Ge-I, defect pair of a bismuth substitutional and a gallium substitutional, at the measured lattice, charge 0, atom: Ga with 3 Ge at 2.40 Å and 1 Bi at 2.68 Å, part of the defect
functional: HSE06 ΔSCF on r2SCAN geometries
remark: such values missed their lab check, which had only other elements; one k-point can split like atoms by about 0.3 eV
Ga 2p core-level shift with respect to Ga_Ge in the -1 charge state: 0.47 eV

HfN (Fm-3m), C trapped at a vacancy of Hf, C next to 1 N, host N displaced off the lattice sites, including the vacancy's formation, C taken from CH4 with release of H2, removed Hf referred to the pure element
functional: r2SCAN+rVV10 on rescaled r2SCAN geometries
remark: not checked against measurements
energy of solution ΔE_sol (ZPE not included): 6.11 eV
solution energy with zero-point vibrational energy (ZPVE) evaluated at the r2SCAN level: 5.60 eV

fluorine-terminated m-ZrO₂(-111) with a F surface density of 18.0 nm⁻², reaction ZrCl2* + F* + SiCl4(g) → ZrCl3* + SiFCl3(g) at a top Zr atom (originally bonded to 6 F; already out on the surface, 6.4 Å from its lattice site), with surface reconstruction, 1.33 nm² surface cell
functional: r2SCAN+rVV10
remark: not checked against measurements; the surface has many rebuilt forms, and lower ones may exist; the surface is metastable, as it has a lower form
reaction energy of the ligand's uptake: -0.29 eV

O vacancy near the amorphous HfO₂/amorphous SiO₂ interface (model 2), 0.6 Å into the amorphous SiO2 from interface 1, total charge 0, reaction: the O vacancy + H2 → 2 H on its cations
functional: RPBE
remark: one path at one site in one model; the bonds that change differ from those named; not checked against measurements
forward reaction barrier: 2.06 eV
activation energy for the reverse reaction, Ea,r: 2.30 eV
energy of reaction (final minus initial state): -0.24 eV

zinc blende GaAs (F-43m), defect pair of oxygen substituting for arsenic and an interstitial hydrogen atom, spin state with total moment 1 μB for defect charge +1 and 0 μB for defect charge 0, metastable form of the defect at charge 0
functional: DD-r2SCAN
remark: one charge is never the lowest (negative U); it has rearranged away from the named sites; such values missed their lab check
classical (Franck-Condon) emission energy for radiative electron capture at charge +1: 0.26 eV
E_opt (vertical), hole photoionization to the valence band from charge +1: 1.09 eV

W(110) (clean surface), ordered monolayer of the carboxylic acid C13H23F3O2 (R-COOH → RCOO* + ½ H2, R = 12,12,12-trifluorododecyl), 4.04 molecules/nm², 2 per cell
functional: r2SCAN+rVV10 on rev-vdW-DF2 geometries
remark: this kind of calculation missed its lab check; such changes were mostly too negative; a carboxylate has bent over, and binds through its carbon too
WF shift vs. uncoated substrate: -0.62 eV

amorphous InGaZnO_x (In/Ga/Zn molar ratio 3/2/1), hydroxyl's O at interstitial H (charge +1)
functional: r2SCAN ΔSCF
remark: a learned potential made the glass; without the cell's charged background, about 0.2 eV higher per unit of positive charge; some sites include a lasting rearrangement of the glass
mean O 1s core-level binding-energy shift over 32 sites (relative to the O mean in the defect-free film): 1.41 eV
O 1s binding energy minus its mean over O atoms in the defect-free film, lowest of 32 sites: 0.76 eV
O 1s core-level binding energy shift relative to the O average in the defect-free film (maximum over 32 sites): 2.18 eV
chemical shift of the O 1s binding energy with respect to its average in the defect-free film, averaged over the 3 O atoms bound to 1 Ga and 1 Zn: 1.66 eV
O 1s BE shift vs. the defect-free film's O mean (average of the 4 sites with 2 In as bonded neighbors): 1.09 eV
chemical shift of the O 1s binding energy with respect to its average in the defect-free film, averaged over the 8 O atoms bound to 2 In and 1 Ga: 1.67 eV

additional magnesium atom in the amorphous La₂O₃ matrix, EF halfway between the valence and conduction band edges
functional: DD-PBE0 on r2SCAN geometries
remark: not checked against measurements; a learned potential made the glass
q of the most stable charge state: 2 e

monoclinic Ga₂O₃, defect pair of lithium substituting for gallium and titanium substituting for gallium, charge +1, spin 1, on the Ga site with 4 O at a mean 1.84 Å and the Ga site with 6 O at a mean 2.00 Å, about C1 symmetry
functional: DD-PBE0 on HSE06 geometries
spin population summed over all Ga atoms: -0.04 electrons
spin population summed over all Li atoms: -0.01 electrons
spin population summed over all O atoms: 2.05 electrons
spin population summed over all Ti atoms: 0.00 electrons

a-Si:H (10% H, H₁₂Si₁₀₈ cell), reaction Si-H + HCl → Si-Cl + H2 of one molecule with one Si-H bond, search over bonds of this kind, lowest result
functional: r2SCAN+rVV10
remark: barely checked against measurements; a learned potential made the glass; some cells of the glass have a lower form; probably about 0.2 eV too low, to judge by coupled cluster on molecules; a higher saddle may lie on the way
reaction barrier measured from the free molecule and the empty glass: 0.59 eV

W(110)/monoclinic HfO₂(010)/W(110) with an excess of 5.6 O atoms nm⁻², W atom (bonded to 1 O at 1.99 Å and 10 W at 2.64 to 3.28 Å; 2.3 Å from the defect's centre; in the electrode's outer plane) at an O vacancy (1.8 Å into the monoclinic HfO2(010) from the electrode's outer plane) in a stack
functional: LAK ΔSCF on r2SCAN geometries
remark: atoms' shifts narrowly missed their lab check; one small model of the interface
Fermi-level-referenced W 4f7/2 binding energy (calibrated with one measured line): 31.39 eV
W 4f core-level shift (CLS) referenced to the mean binding energy within the electrode in the absence of the defect: 0.23 eV

Ni(CH2CHCH2)2 adsorbed on Si-terminated NiSi2(111) precovered with 15.6 Ni per nm², 1.15 nm² cell
functional: optB88-vdW//rev-vdW-DF2
remark: the same calculation in rev-vdW-DF2 missed its lab check on clean surfaces; an adsorbed state may be short-lived
binding energy to the surface (negative if bound): -2.32 eV